DFT results

Within HSE06, La on Si's site with added H near the interface of nitrided SiO2 on the polar faces of 4H-SiC (depth 2.9 Å into 4H-SiC measured from interface 1, the (0001) Si face of 4H-SiC facing nitrided SiO₂) (remark: one site in one model; a broken-symmetry spin state) is found to have a total spin moment in charge state +2 of 0.00 μB and a maximum on-site spin moment from Hirshfeld partitioning, on C, charge state +2 of 0.47 μB.

the reaction Ti(N(CH3)2)2Cl2* → Ti(N(CH3)2)2Cl* + Cl* on Al-terminated γ-TiAl(110) precovered with 17.5 Al per nm² (A = 1.37 nm²) was studied in rev-vdW-DF2, where its transition-state Ti–Cl bond length for the bond being broken equals 2.96 Å, its imaginary frequency of the transition state (magnitude, rigid slab) equals 94 1/cm, its net adsorbate charge at the transition state from Bader analysis equals -1.50 e and its zero-point energy correction to the forward activation energy equals -0.03 eV.